{"compound": "amorphous In2O3", "system": "B on In's site, mean over sites, Fermi level at the valence band's top, against α-rhombohedral B and tetragonal In", "method": "DFT-r2SCAN", "remark": "the same calculation in HSE06 failed its lab check; a learned potential made the glass", "ΔE_f (charge state +1) [eV]": -1.61, "ΔE_f (charge state 0) [eV]": -1.37}
{"compound": "amorphous silicon yttrium germanium oxide (Y/(Si+Y+Ge) = 0.35, Ge/(Si+Y+Ge) = 0.06)", "method": "r2SCAN with HSE06's shift", "remark": "a learned potential made the glass", "calculated band gap energy by the Tauc method [eV]": 6.329, "RI at 633 nm": 1.671}